TlBiSe2 in R-3m (-1.2% biaxial strain in the (0001) plane) was studied in DFT-PBEsol, where its volume per atom equals 28.5 A^3/atom.